| formula | space group | functional | formation energy per atom [eV atom⁻¹] | expt. |
|---|---|---|---|---|
| ScSnTe | P4/nmm | r²SCAN | -0.86 | - |
| MgRh$_{2}$Se$_{4}$ | Fd$\bar{3}$m | r²SCAN+rVV10 | -0.74 | - |
| Ga$_{2}$O$_{3}$ (gallium(III) oxide) | C2/c | r²SCAN | -2.06 | Ga2O3 (C2/m): formation enthalpy = -1079 kJ/mol |
| Ca$_{2}$InO(OH)$_{3}$ | R3m | HSEsol | -1.88 | - |
| chalcopyrite copper aluminum telluride | - | HSE06+D3 | -0.41 | - |
| rhombohedral CsGeCl3 | R3m | r²SCAN+rVV10 | -1.60 | - |
| Cu$_{2}$MgO$_{4}$ | Pca2$_{1}$ | r²SCAN | -1.31 | - |
| PHF$_{4}$ (tetrafluorophosphorane) | Cmcm | r²SCAN+rVV10 | -2.28 | - |
| Fe$_{2}$Sb$_{4}$O(CO$_{2}$)$_{4}$F$_{24}$ | C2 | r²SCAN+U+rVV10 | -2.11 | - |
| Ba$_{6}$IrPt | R3 | r²SCAN | -0.41 | - |
| Li$_{4}$Ag$_{2}$Te$_{3}$ | P$\bar{3}$m1 | r²SCAN+D4 | -0.80 | - |
| Ba$_{3}$BiN | R$\bar{3}$m | r²SCAN+rVV10 | -1.08 | - |